Computed values

Al₂CS in I-42d, #122
functional: DFT (r2SCAN)
V/N: 15.2 Å³ per atom

In₃PAs₂ in Imm2, #44, (001) plane strained biaxially by +1.6%
functional: GFN1-xTB (tight binding)
V/N: 27.8 Å³ per atom